Calculated properties

CoAlSi (space group P2_1/m) | r2SCAN | mean atomic volume: 13.4 A^3/atom